Compound  Space group  Case  Theory  Remark  Result
stannite Cu2HgSnS4  -  antimony-on-tin substitution (SbSn), in the growth that favours it most  r2SCAN with HSE06 band edges  -  E_form (EF at midgap) 0.65 eV
ZrGe0.65Si0.35O4  I4_1/a, no. 88  statistically disordered mixed crystal  r²SCAN  -  ΔE_mix 3.9 meV/atom; alloy interaction parameter 0.102 eV per shared site; ρ_calc 5.72 g/cm³; excess volume relative to Vegard's law 0.1 %
zinc blende AlAs  -  arsenic monovacancy (VAs)  DD-RSH-CAM  -  ε(2+/+) − Ev 0.43 eV; Ec − ε(2+/+) 1.81 eV; ε(+/0) − Ev 1.59 eV; Ec − ε(+/0) 0.65 eV; ε(0/-) − Ev 1.67 eV; Ec − ε(0/-) 0.57 eV
ThTi2O6  C2/c, no. 15  (110) surface plane, O termination above O and Ti  r²SCAN  -  energy of occupied surface states above the valence band maximum 0.27 eV; direction-averaged surface stress (tensile positive) 1.3 N/m
post-aragonite BaCO3  -  hole self-trapping  r²SCAN  -  energy gain upon self-trapping 0.76 eV; level position above the VBM 1.99 eV; lattice distortion energy 1.23 eV; hopping barrier 0.21 eV
Sr3GeO5  P4/ncc  interstitial Ge, in the growth that favours it most  r2SCAN with HSE06 band edges  further charges may be stable  formation energy at the VBM for charge state -2 12.50 eV
orthorhombic perovskite KNbO3  -  (100) surface plane, a half layer of KO termination above NbO2, from the bulk band edges  HSE06  -  electron affinity χ 2.23 eV
wurtzite AlN  P6_3mc, no. 186  pair made of a gallium-on-aluminum substitution and a germanium-on-aluminum substitution (GaAl–GeAl)  HSE06  -  metastable ε(+/0) − Ev 5.22 eV; metastable Ec − ε(+/0) 0.38 eV; metastable ε(0/-) − Ev 4.32 eV; metastable Ec − ε(0/-) 1.28 eV
HfAl4C4  P-3m1  neutral C vacancy, site 2d at 1/3 2/3 0.63, C-rich  r²SCAN  -  energy of formation 0.56 eV
rock-salt BaTe  Fm-3m  interstitial Te, in the growth that favours it most  r2SCAN+rVV10 with HSE06 band edges  -  E_form (EF at midgap) 1.69 eV
orthorhombic La2TiO5  -  oxygen monovacancy (VO), site 4c at 0.26 0.25 0.38  DD-RSH-CAM  further charges may be stable  ε(2+/0) − Ev 5.08 eV; Ec − ε(2+/0) 1.69 eV
monoclinic ZrO2  P21/c  Si on Zr's site next to a vacancy of O  HSE06  another spin is within 0.1 eV  total magnetization for charge state q = -2 0 μB
MgSn3Te4  P4/mmm, no. 123  (001) surface plane, a half layer of SnTe termination above Sn  r2SCAN+rVV10  -  Δz of surface Sn (positive away from the slab center) -0.49 Å; Δz of surface Te (positive away from the slab center) -0.20 Å
bixbyite Y2O3  Ia-3, no. 206  migration of the sulfur interstitial, q=+2  HSE06  -  energy barrier for three-dimensional migration 1.28 eV
half-Heusler YAuSn  -  (110) surface plane, YAuSn termination above YAuSn  r²SCAN  -  Δz of surface Y (positive away from the slab center) -0.04 Å; Δz of surface Au (positive away from the slab center) -0.09 Å; Δz of surface Sn (positive away from the slab center) 0.20 Å
monoclinic wolframite-type CuWO4  -  -  r²SCAN  -  distance between the nearest tungsten and oxygen atoms 1.78 Å; distance between the nearest copper and oxygen atoms 1.96 Å
gamma-TeO2  P212121  interstitial H  r2SCAN with HSE06 band edges  -  ZPL energy for hole capture by the -1 charge state 2.98 eV; relaxation energy for hole capture in charge state -1 2.16 eV
NaPO3  P-1, no. 2  sodium self-interstitial (Na_i), in the growth that favours it most  r2SCAN with HSE06 band edges  further charges may be stable  E_form (EF at midgap) 0.75 eV
wurtzite GaN  P63mc  As on N's site next to interstitial N  r²SCAN  As_N–N_i(-1) is lower with its parts further apart  binding energy Eb (As_N[0] + N_i[-] → (As_N-N_i)[-], energy released on pairing) -0.36 eV
diamond-cubic Ge  -  pair made of a substitutional nitrogen atom and a substitutional phosphorus atom (NGe–PGe)  HSE06  -  total magnetization for charge state q = 0 0 μB
Ba3S4I2  C2/c, no. 15  iodine monovacancy (VI), in equilibrium with the phases into which the crystal would decompose  r2SCAN+rVV10 with HSE06 band edges  -  formation energy at the VBM for charge state +1 0.37 eV; formation energy at the VBM for charge state -1 2.67 eV
CaCoNiSi2  I-4m2, no. 119  (001) surface plane, Si termination above CoNi and, on the other side, Ca termination above Si  r²SCAN  -  γ_avg 1.41 J m⁻²; mean direction-averaged surface stress (tensile positive) 0.5 N/m
Cu2CdGeTe2Se2  C2, no. 5  fluorine-on-tellurium substitution (FTe)  r2SCAN+rVV10 with HSE06 band edges  further charges may be stable  ε(+/-) − Ev 0.47 eV; Ec − ε(+/-) 0.31 eV
theta-Al2O3  -  pair made of a magnesium-on-aluminum substitution and a nitrogen-on-oxygen substitution (MgAl–NO)  r²SCAN  -  binding energy Eb (Mg_Al[0] + N_O[2+] → (Mg_Al-N_O)[2+], energy released on pairing) 0.72 eV; binding energy Eb (Mg_Al[-] + N_O[2+] → (Mg_Al-N_O)[+], energy released on pairing) 1.30 eV; binding energy Eb (Mg_Al[-] + N_O[+] → (Mg_Al-N_O)[0], energy released on pairing) 0.42 eV; binding energy Eb (Mg_Al[-] + N_O[0] → (Mg_Al-N_O)[-], energy released on pairing) -0.29 eV; binding energy Eb (Mg_Al[-] + N_O[-] → (Mg_Al-N_O)[2-], energy released on pairing) -1.04 eV
CaZr2TeO8  Cmmm, no. 65  oxygen monovacancy (VO), site 4i at 0 0.32 0  HSE06  further charges may be stable  ε(2+/0) − Ev 2.90 eV; Ec − ε(2+/0) 1.03 eV
diamond cubic Si  Fd-3m, no. 227  pair made of a substitutional tin atom and a substitutional tin atom (SnSi–SnSi)  HSE06  shallow levels aren't counted  lowest-energy charge state throughout the bandgap 0 e
C10H18Cu2N4O10  P-1  (010) surface, ending in half a plane of H over O, 2 H, half a plane of H and NO, from the bulk band edges  HSE06  -  ionisation energy 6.01 eV
Rb2PbCr2O8  R-3m  (01-12) surface, ending in Rb over O and O  r²SCAN  -  Δz of surface Rb (positive away from the slab center) -0.30 Å
In2MoO6  P4_2/mnm, no. 136  molybdenum monovacancy (VMo)  r2SCAN with HSE06 band edges  further charges may be stable  ε(0/5-) − Ev 1.58 eV; Ec − ε(0/5-) 0.74 eV; ε(5-/6-) − Ev 1.92 eV; Ec − ε(5-/6-) 0.39 eV
zinc-blende GaAs  F-43m  Cu on Ga's site next to Si on As's site  HSE06  Cu_Ga–Si_As can rearrange into a lower defect  binding energy Eb (Cu_Ga[0] + Si_As[-] → (Cu_Ga-Si_As)[-], energy released on pairing) 0.44 eV; binding energy Eb (Cu_Ga[-] + Si_As[-] → (Cu_Ga-Si_As)[2-], energy released on pairing) -0.10 eV; binding energy Eb (Cu_Ga[2-] + Si_As[-] → (Cu_Ga-Si_As)[3-], energy released on pairing) -0.95 eV
rock-salt LaSb  Fm-3m  (111) surface, ending in half a plane of La over Sb  r2SCAN+rVV10  -  work function 1.96 eV
γ-Ca2SiO4  Pnma  F on O's site, site 4c at 0.04 0.25 0.7, in the growth that favours it most  r2SCAN with HSE06 band edges  -  E_form (EF at midgap) 0.27 eV